[PBEsol ΔSCF on HSE06 geometries] amorphous HfO2/amorphous In2O3 heterostructure, In atom (bonded to 4 O at 2.02 to 2.34 Å and 1 N at 2.17 Å; bonded to the added N; 2.2 Å into the amorphous In2O3 from the interface) at an O vacancy with 2 N in place of 2 O beside it (charge +3; spin moment 1 μB; 1.0 Å into the amorphous In2O3 from the interface) in a stack (remark: atoms' shifts narrowly missed their lab check; one small model of the interface; includes a wider rearrangement of the stack; an unsure alignment; atoms move off their sites; the defect has rebonded away from its first site): initial-state part of ΔE_B(In 3d) w.r.t. the mean E_B of interior sites in amorphous In2O3 with the defect absent = 0.41 eV, In 3d CLS, screening part (ref. mean line inside defect-free a-In2O3) = -0.32 eV